DFT results

## Cs2YbCl4 (100) (I4/mmm), 5.3 Å thick film
v2-sregTM results
remark: 4f levels left out
electron affinity (EA): 1.20 eV

## RbAgHgTe2 (100) (C2/m), 20.6 Å thick film
PBEsol results
electron affinity (EA): 3.57 eV

## SrTaF7 (P21/m), (010) surface, 10.8 Å film
r²SCAN+rVV10+SOC results
electron affinity (EA): 3.74 eV

## BeGeSb2 (I-42d), (110) surface, 8.2 Å film
HSE06 results
electron affinity (EA): 4.50 eV

## BaAg2SiSe2Te2 (100) (C2), 11.0 Å thick film
HISS results
remark: doubtful: the cells may differ in a second way, such as a distortion that only some of them made, so their differences needn't come from the stated change
electron affinity (EA): 3.57 eV

## K3LaF6 (010) (C2/m), 13.3 Å thick film
PBEsol results
electron affinity (EA): 1.82 eV

## MgCdSSe (010) (Pm), 6.2 Å thick film
PBEsol results
electron affinity (EA): 3.76 eV

## 2H delafossite cuprous aluminate (10-10), 4.9 Å thick film
r²SCAN+D3(BJ) results
electron affinity (EA): 3.04 eV

## Cd4ZnS5, (010) film, about 10 Å thick ({110} on the underlying cubic axes), with Te for the outermost S
HSE06 results
electron affinity (EA): 3.57 eV

## lutetium(III) telluride (Lu2Te3) (R-3), (11-20)-oriented surface, 11.0 Å thick film
optB88-vdW results
electron affinity (EA): 4.58 eV

## TiMo4S8Se2, W at the Mo position (site 2 of 4) in a sheet, substitution level 1/8
PBEsol results
remark: doubtful
electron affinity (EA): 5.59 eV

## Sr4SbBr5 (C2/m), (010) surface, 9.2 Å film
r2SCAN results
electron affinity (EA): 2.41 eV

## Ag2GeSSe2 (100) (Cmc21), 6.1 Å thick film
vdW-DF3-opt2 results
electron affinity (EA): 4.57 eV

## antimony(III) oxide (Sb2O3) (Pccn), (001)-oriented surface, 5.4 Å thick film
HSE06@PBE results
electron affinity (EA): 5.10 eV

## HfZrTi2S8 (C2/m), isolated sheet, layer count 2
rVV10 results
electron affinity (EA): 5.81 eV

## Ca2CdSb2 (Pnma), (100) surface, 10.7 Å film
r2SCAN results
electron affinity (EA): 2.17 eV